Calculated properties

Si, Al_Si–C_i center, charge state 0, C_2v symmetry / PBEsol at r2SCAN's lattice / average distance between the defect C and its 2 neighbouring Si atoms in a supercell of 64 lattice sites sampled at a single k-point: 1.807 angstrom / d(Al–C) at the defect (64-atom host supercell, 1 k-point): 1.890 angstrom
low quartz (O2Si), C_O–Ge_Si center, charge state -2, C1 symmetry / r²SCAN / average C–Si bond length over 2 bonds to the defect C: 1.769 angstrom / net integrated spin magnetization: 0 μB
zinc-blende Si0.5Ge0.5, C_i defect, alloy with long-range order, defect charge -1, defect symmetry Cs / PBEsol at r2SCAN's lattice / average distance between the defect C and its 2 neighbouring Si atoms in a supercell of 64 lattice sites sampled at a single k-point: 1.783 angstrom